formula & space group & system & method & remark & result \\
\hline
hafnium disilicide & Cmcm & self-supporting film (orientation (010), thickness 2.43 nm), 16 atomic layers thick, Si surface and Hf subsurface layers on each side, 2.10 Å apart before relaxation & DFT-r2SCAN & - & relaxed interlayer spacing (layers 1 and 2 from the top) 2.207 Å; relaxed interlayer spacing (layers 2 and 3 from the top) 0.608 Å; relaxed interlayer spacing (layers 3 and 4 from the top) 1.604 Å \\
gold & Fm-3m & self-supporting film (orientation (111), thickness 0.71 nm), 3-atomic-layer slab, ordered Cl adsorption on the top side at a coverage of 6.8 × 10¹⁴ atoms/cm² & DFT-r2SCAN & - & relaxed interlayer spacing (layers 1 and 2 from the top) 2.351 Å; relaxed interlayer spacing (layers 2 and 3 from the top) 2.408 Å \\
Al3Os2 & I4/mmm & self-supporting film (orientation (101), thickness 1.27 nm), 21-layer slab, Al-terminated on both sides, outermost Al–Al interlayer spacing 0.59 Å before relaxation & DFT-r2SCAN & magnetic here, unlike the bulk, perhaps spuriously & relaxed interlayer spacing (layers 1 and 2 from the top) 0.305 Å; relaxed interlayer spacing (layers 2 and 3 from the top) 0.596 Å; relaxed interlayer spacing (layers 3 and 4 from the top) 0.535 Å \\
AlSc & Pm-3m & self-supporting film (orientation (100), thickness 1.86 nm), 11-layer slab, Al-terminated on both sides & DFT-r2SCAN & - & relaxed interlayer spacing (layers 1 and 2 from the top) 1.531 Å; relaxed interlayer spacing (layers 2 and 3 from the top) 1.709 Å; relaxed interlayer spacing (layers 3 and 4 from the top) 1.714 Å \\
NbP & I41md & free-standing 0.66 nm thick (112) film, 6 atomic layers, unlike faces with the top one Nb-terminated, with 3.4 N atoms/nm² adsorbed in an ordered layer on the top face & DFT-r2SCAN & magnetic here, unlike the bulk, perhaps spuriously & relaxed interlayer spacing (layers 1 and 2 from the top) 0.059 Å; relaxed interlayer spacing (layers 2 and 3 from the top) 1.979 Å; relaxed interlayer spacing (layers 3 and 4 from the top) 0.416 Å \\
cobalt monosilicide & P213 & self-supporting film (orientation (111), thickness 0.76 nm), asymmetric 12-layer slab, Co-terminated top cut 0.71 Å above the underlying Si layer, ordered N adlayer of 3 atoms nm⁻² on top & DFT-r2SCAN & magnetic here, unlike the bulk, perhaps spuriously & relaxed interlayer spacing (layers 1 and 2 from the top) 0.244 Å; relaxed interlayer spacing (layers 2 and 3 from the top) 0.977 Å; relaxed interlayer spacing (layers 3 and 4 from the top) 0.881 Å \\
Cu & Fm-3m & free-standing 3.1 nm thick (111) film, 15 atomic layers, with 9 O atoms/nm² adsorbed in an ordered layer on the top face & DFT-r2SCAN & magnetic here, unlike the bulk, perhaps spuriously & relaxed interlayer spacing (layers 1 and 2 from the top) 2.103 Å; relaxed interlayer spacing (layers 2 and 3 from the top) 2.063 Å; relaxed interlayer spacing (layers 3 and 4 from the top) 2.074 Å \\
titanium disilicide & Cmcm & self-supporting film (orientation (010), thickness 4.28 nm), 31 atomic layers thick, Si surface and Ti subsurface layers on each side, 1.99 Å apart before relaxation & DFT-r2SCAN & - & relaxed interlayer spacing (layers 1 and 2 from the top) 2.106 Å; relaxed interlayer spacing (layers 2 and 3 from the top) 0.451 Å; relaxed interlayer spacing (layers 3 and 4 from the top) 1.639 Å \\
zirconium disilicide & Cmcm & self-supporting film (orientation (010), thickness 0.99 nm), 6 atomic layers thick, Si surface and Zr subsurface layers on each side, 2.14 Å apart before relaxation & DFT-r2SCAN & - & relaxed interlayer spacing (layers 1 and 2 from the top) 2.217 Å; relaxed interlayer spacing (layers 2 and 3 from the top) 0.736 Å; relaxed interlayer spacing (layers 3 and 4 from the top) 1.589 Å \\